Calculated properties

PdAu₃Sn₆ [No. 156]
functional: DFT-PBEsol
remark: without LO-TO splitting
top zone-centre optical mode: 169 cm⁻¹

ScPdIn₂ [No. 12]
functional: DFT-PBEsol
remark: doubtful: it relaxed to a cell whose proportions differ from the given one's by over 8%; without LO-TO splitting
top zone-centre optical mode: 199 cm⁻¹

TiNbMnRu [F-43m]
functional: DFT-PBEsol
remark: without LO-TO splitting
top zone-centre optical mode: 261 cm⁻¹

In₂HfSiO₇ [No. 8]
functional: DFT-PBEsol
remark: without LO-TO splitting
top zone-centre optical mode: 1011 cm⁻¹